PBEsol predicts that δ-TaN in Fm-3m (remark: doubtful) has an electronic DOS in a window of about ±0.2 eV centered on the Fermi energy of 0.383 states/eV per atom.